DFT results

According to PBEsol, Sc2PbTiO6 (space group R3) (+3.6% biaxial strain in the (0001) plane) (remark: without LO-TO splitting) has an ω_max(Γ) of 630 cm^-1.
At the vdW-DF3-opt2 level, TaVNi2Al2 (space group P-4m2) (remark: without LO-TO splitting) shows an ω_max(Γ) of 364 cm^-1.
According to PET-OMat-S (machine-learned potential), ordered Cd0.25Zn0.75Se0.25Te0.25S0.5 (space group Pmm2, orthorhombic) (remark: without LO-TO splitting) has an ω_max(Γ) of 289 cm^-1.
According to WC, L21 HfAu2In (remark: without LO-TO splitting) has an ω_max(Γ) of 142 cm^-1.
At the BEEF-vdW level, AcSCl (space group F-43m) (-1% biaxial strain in the (111) plane) (remark: without LO-TO splitting) shows an ω_max(Γ) of 217 cm^-1.
According to PBEsol, ordered In0.6Ga0.2Al0.2Sb (space group Imm2, orthorhombic) (remark: without LO-TO splitting) has an ω_max(Γ) of 307 cm^-1.
At the PBEsol level, BaYNi2Si2 (space group P4mm, tetragonal) (remark: without LO-TO splitting) shows an ω_max(Γ) of 337 cm^-1.
At the PET-MAD-S 1.6 (machine-learned potential) level, CaYIr2Ga (space group Imm2, orthorhombic) (+1.5% shear strain between [001] and [100]) (remark: without LO-TO splitting) shows an ω_max(Γ) of 229 cm^-1.
At the PET-OMat-S (machine-learned potential) level, Ti4TaWAl6 (space group C2/m, monoclinic) (remark: without LO-TO splitting) shows an ω_max(Γ) of 328 cm^-1.
According to LDA, InHBrI (space group R3m, rhombohedral) (on the lattice of YHBrI) (remark: without LO-TO splitting) has an ω_max(Γ) of 777 cm^-1.
At the PBEsol level, Cs4HCl2Br (space group P2/m, monoclinic) (remark: without LO-TO splitting) shows an ω_max(Γ) of 414 cm^-1.
At the PET-OMat-S (machine-learned potential) level, Hf2ZrIr6Pt3 (space group C2/m, monoclinic) (-1.5% biaxial strain in the (001) plane) (remark: without LO-TO splitting) shows an ω_max(Γ) of 223 cm^-1.
According to rigid-ion Morse (force field), BaMgO2 (space group P3_121, trigonal) (remark: without LO-TO splitting) has an ω_max(Γ) of 670 cm^-1.
At the r2SCAN level, HfO2 (space group Pmn21) (+1.12% shear strain between [100] and [010]) (remark: without LO-TO splitting) shows an ω_max(Γ) of 691 cm^-1. Measurements on unstrained HfO2 (monoclinic, P21/c) find a highest zone-centre phonon of 774 cm⁻¹ (highest Raman-active mode, Raman spectroscopy).
At the PBEsol level, In3Al2N4As (space group R3m, rhombohedral) (-1% biaxial strain in the (10-10) plane) (remark: without LO-TO splitting) shows an ω_max(Γ) of 724 cm^-1.
At the r2SCAN level, Ni2CuAl (space group P4/mmm) (remark: without LO-TO splitting) shows an ω_max(Γ) of 331 cm^-1.